Calculated properties

4H-SiC (space group P63mc), F on C's site, 4H polytype, charge 0, spin 1/2, on the quasi-cubic site of C, about Cs symmetry, nucleus: Si with 4 C at 1.88 to 1.89 Å, 4.93 Å from the atom with the most spin, mean of 2 alike
functional: HSE06 hybrid DFT
remark: the isotropic part lacks core polarization
²⁹Si HFC A_xx (principal value of smallest magnitude): -20.0 MHz
²⁹Si A-tensor principal component of second-largest magnitude: -20.1 MHz
silicon-29 hyperfine interaction along the principal axis of strongest coupling: -23.7 MHz